Tl2Cu2SiSe4 (Ibam) by r²SCAN+rVV10 → rigidity modulus 16.5 GPa, Young's modulus E 43.4 GPa
tetragonal LaIrAsO (P4/nmm, #129) by r2SCAN → rigidity modulus 59 GPa, Young's modulus E 152 GPa
Cu2NiTiO4 (P2/m) by r²SCAN+U → rigidity modulus 53 GPa, Young's modulus E 142 GPa
ZrVSi (P4/nmm) by PBE → rigidity modulus 66 GPa, Young's modulus E 173 GPa
Ta4NbAs2P3 (P63/mmc) by r2SCAN → rigidity modulus 119 GPa, Young's modulus E 298 GPa
orthorhombic cobalt(II) chromate (Cmcm, #63) by r²SCAN+rVV10 → rigidity modulus 52 GPa, Young's modulus E 130 GPa
EuYON (P4/nmm) by r2SCAN → rigidity modulus 91 GPa, Young's modulus E 221 GPa
orthorhombic LaPt₂Ga (Cmcm, #63) by PBE → rigidity modulus 34.7 GPa, Young's modulus E 95 GPa
tetragonal Sr₃Cu₂O₇ (I4/mmm, #139) by r2SCAN → rigidity modulus 68 GPa, Young's modulus E 174 GPa
monoclinic Y₂Pd₃ZnSi₂ (P2₁, #4) by r2SCAN → rigidity modulus 38 GPa, Young's modulus E 104 GPa
trigonal RbNi₂AlO₆ (P3̄1m, #162), spin-paired calculation by r²SCAN+rVV10 → rigidity modulus 36.1 GPa, Young's modulus E 93.6 GPa
calcite-type VBO3 (R-3c) by PBE → rigidity modulus 93 GPa, Young's modulus E 240 GPa
orthorhombic Nd₃Pt₄Al₄ (Immm, #71) by PBE → rigidity modulus 36 GPa, Young's modulus E 97 GPa
ScMgGa (P-62m) by r2SCAN → rigidity modulus 56.6 GPa, Young's modulus E 134 GPa
tetragonal LuCoGa₅ (P4/mmm, #123) by r2SCAN → rigidity modulus 61.1 GPa, Young's modulus E 153 GPa
tetragonal Pt₇Pb (I4/mmm, #139) by r2SCAN → rigidity modulus 43 GPa, Young's modulus E 121 GPa
double perovskite Ba₂MgTeO₆ by r2SCAN → rigidity modulus 80 GPa, Young's modulus E 198 GPa
IrCdIn2 (Cmcm) by r2SCAN → rigidity modulus 30 GPa, Young's modulus E 82 GPa
orthorhombic K₂NbVN₄ (Pmma, #51) by r²SCAN+rVV10 → rigidity modulus 38 GPa, Young's modulus E 98 GPa
tetragonal LaEuNi₄P₄ (P4/mmm, #123) by r2SCAN → rigidity modulus 65 GPa, Young's modulus E 164 GPa
hexagonal LaIrIn (P6̄2m, #189) by r2SCAN → rigidity modulus 31 GPa, Young's modulus E 84 GPa
tetragonal beryllium tungstate (I4₁/a, #88), spin-paired calculation by r2SCAN → rigidity modulus 120 GPa, Young's modulus E 311 GPa
rhombohedral NiCrO₂ (R3̄m, #166) by r²SCAN+U → rigidity modulus 71 GPa, Young's modulus E 187 GPa
Pb2ZrO4 (I4/mmm) by r²SCAN+rVV10 → rigidity modulus 39.5 GPa, Young's modulus E 96.3 GPa